Computed values

Si(110) surface with each topmost Si atom bonded to one H atom, etch step H2O2(g) → H2O (near the surface, with no covalent bond to it) + O (on the site's own Si and its neighbour Si), with the surface's Si-Si (the named bond) parted (the first reaction of H2O2 near the Si-Si chain bond of (*Si)(*SiH)2SiH), 1.25 nm² cell / HSE06-D3(BJ)//r2SCAN+rVV10 (remark: its k-points omit Γ, so the gap may be too wide) / calculated gap between the highest occupied and lowest unoccupied levels of the thin slab before reaction, including surface states 2.51 eV / slab valence band maximum (VBM) including surface states, relative to vacuum, before reaction -5.54 eV / energy of the lowest unoccupied state of the initial slab, referenced to vacuum -3.03 eV / calculated electronic gap of the thin slab model at the TS geometry, counting surface states 1.14 eV / calculated energy gap E$_{g}$ of the thin slab with its surface states after reaction, before product desorption 2.47 eV